With DFT (LDA), we obtain for Al₄Ga₂P₃Sb₃ (space group P4̄m2) an effective mass of electrons of 0.14 m₀. With DFT (PBEsol), we obtain for Al2S2Te (space group I41md) an effective mass of electrons of 0.38 m₀. With DFT (r2SCAN), we obtain for Ag2BaSrSb2 (space group P-4m2) an effective mass of electrons of 0.10 m₀. With LDA+SOC, we obtain for RhNaSe₂ (space group P3̄m1) an effective mass of electrons of 0.25 m₀. Calculations on AlYO₂S (space group P4mm) with DFT (r2SCAN) yield an effective mass of electrons of 0.49 m₀. With DFT (r2SCAN), we obtain for In3Ga2P2As3 (space group R3m) an effective mass of electrons of 0.04 m₀. Calculations on BaBeSnO4 (space group Cm) with DFT (r2SCAN) yield an effective mass of electrons of 0.47 m₀. With r²SCAN+D3(BJ), we obtain for Bi4Sb2Se3 (space group P-3m1) an effective mass of electrons of 0.09 m₀. Calculations on CsFrAt₂ (space group P4/mmm) with optB86b-vdW yield an effective mass of electrons of 0.21 m₀. Calculations on SnBi₂PbO₆ (space group R3) with DFT (r2SCAN) (remark: doubtful) yield an effective mass of electrons of 0.87 m₀. With hybrid DFT (HSE06), we obtain for Mg3CdHg2Te6 (space group C2/m) an effective mass of electrons of 0.16 m₀. Calculations on In4P3As (space group P3m1) with hybrid DFT (HSE06) yield an effective mass of electrons of 0.07 m₀. Calculations on YCsTeSe (space group R3m) with TASK yield an effective mass of electrons of 0.60 m₀. With r²SCAN+rVV10, we obtain for Pb₃Cl₃I₂Br (space group R3) an effective mass of electrons of 0.44 m₀. Calculations on MgZn2Se3 (space group P31m) with DFT (PBEsol) yield an effective mass of electrons of 0.12 m₀. With DFT (PBEsol), we obtain for Ag4Au2TaNbSe8 (space group P-4m2) an effective mass of electrons of 0.34 m₀.